| crystal | symmetry | case | functional | remark | result |
|---|---|---|---|---|---|
| LiNaNbO6Ta | #5 | point defect Cu_i×, 30-atom cell, chemical potentials of the pure elements | r2SCAN meta-GGA | doubtful: it includes the strain energy of another functional's geometry | formation energy 2.63 eV |
| Cu | Fm-3m | - | DFT (PBEsol) | - | density of states within about 0.2 eV of the Fermi level 0.296 states/eV per atom; mean Fermi velocity 10.98 10⁵ m/s |
| AlAs6Ga4In | #8 | - | r2SCAN meta-GGA | - | formation energy -0.47 eV per atom |
| Cd3Ir3La2Th | #38 | - | r2SCAN meta-GGA | - | density of states within about 0.4 eV of the Fermi level 0.558 states/eV per atom; energy of mixing from ThIrCd and LaIrCd in the P-62m structure -14.66 meV/atom |
| MnAu2 | I4/mmm | (110) surface, 7.1 Å film | DFT (PBEsol) | - | surface energy 1.21 J/m² |
| Ni3Pd | #47 | (110) slab, 4.1 Å slab | DFT-LDA | doubtful: it includes the strain energy of another functional's geometry | surface energy 2.44 J/m² |
| IrO4Ti | - | slab cut parallel to the (100) plane, thickness ≈ 10 Å, indexed as {110} in the underlying tetragonal cell | RPBE | - | density of states within about 0.2 eV of the Fermi level 0.601 states/eV per atom |
| InGa2P2Sb | P3m1 | neutral Sb vacancy, 24-atom cell | WC | - | density of states within about 0.4 eV of the Fermi level 0.223 states/eV per atom |
| N6Sc5Y | #12 | point defect Li_i×, 24-atom cell, chemical potentials of the pure elements | r2SCAN meta-GGA | doubtful: it includes the strain energy of another functional's geometry | formation energy 2.73 eV |
| InN3Sc2 | #164 | point defect Zn_In, on 1 of 6 sublattice sites | DFT (PBE) | - | lattice constant a 3.230 Å; lattice constant c 15.74 Å; mean distance from the doped site to its 6 nearest neighbours 2.314 Å; change in volume per atom -0.999 % |
| GeSb2Te4 | R3m | sheet, 2 layers | DFT-LDA | doubtful | work function 5.35 eV |
| magnesium scandium sulfide (MgSc2S4) | #141 | point defect Pb_Sc, on 1 of 8 sublattice sites | r2SCAN meta-GGA | - | substitution energy 5.24 eV |